Formula  Space group  Method  Remark  Energy of mixing from V2MoNi and V2WNi in the P4/mmm structure [meV/atom]
V8MoW3Ni4  I4/mmm  r²SCAN+rVV10  doubtful: the cell and its end members may not have kept one structure  0.116